Simulation summary

double perovskite La2MnTiO6 was studied in PBEsol+DMFT at 600 K, paramagnetic, where its largest DMFT instantaneous on-site magnetic moment (z component) equals 4.80 Bohr magnetons, its largest long-lived local moment of the paramagnet along a single axis from dynamical mean-field theory equals 4.78 Bohr magnetons and its Eg (DMFT, paramagnetic) equals 2.43 eV.

Mn2FeNbO6 (space group R3) was studied in r²SCAN+U, where its largest site-resolved magnetic moment equals 4.17 Bohr magnetons, its net magnetization equals 0.00 T and its energy of the lowest non-ferromagnetic order relative to the ferromagnetic state equals -72 meV per magnetic atom.

CuAlMo2O8 (copper aluminum molybdenum oxide) (space group C2/c, #15) was studied in r²SCAN, where its E_form equals -2.16 eV/atom.

Within r²SCAN, Ti3GaAl2 (space group P4/mmm) is found to have an E_form of -0.47 eV/atom.